DFT-PBEsol gives Li₈S₃O [Pm3̄m] (+1.5% biaxial strain in the (001) plane) a hole effective mass m_h* harmonically averaged over directions of 0.757 m_0, an energy difference ΔE with respect to the unstrained lattice of 2.006 meV per atom and an average in-plane normal stress (+ tensile, − compressive) of 1.645 GPa.

DFT-PBE gives BaCaTi₂O₆ [Pm] a hole effective mass m_h* harmonically averaged over directions of 1.192 m_0.

DFT-PBE gives CdZnF₄ [I4₁/amd] (remark: doubtful) a hole effective mass m_h* harmonically averaged over directions of 2.599 m_0.

DFT-PBEsol predicts that lithium carbonate [C2/m] (remark: doubtful) has a hole effective mass m_h* harmonically averaged over directions of 2.471 m_0.

DFT (LDA) predicts that BiVSe₄ [P2₁/m] (started as P21) has a hole effective mass m_h* harmonically averaged over directions of 0.562 m_0 and a relative total energy (Cmcm phase taken as zero) of -37.14 meV per atom.

RPBE gives Mg₂GeSiO₆ [Cc] (+1.5% shear strain between [100] and [010]) a hole effective mass m_h* harmonically averaged over directions of 3.917 m_0.

PBEsol+D3 predicts that MgCdGa₄O₈ [F4̄3m] (remark: doubtful) has a hole effective mass m_h* harmonically averaged over directions of 0.985 m_0.

GLLB-SC predicts that PbZn₅Se₆ [P3m1] has a hole effective mass m_h* harmonically averaged over directions of 0.516 m_0.